Calculated properties

* Zn2V3O8 [P31c]: r2SCAN+U G 58 GPa, Young's modulus of elasticity 155 GPa
* Sc$_{8}$Ti$_{9}$RhB$_{36}$ [#166]: DFT-r2SCAN G 230 GPa, Young's modulus of elasticity 516 GPa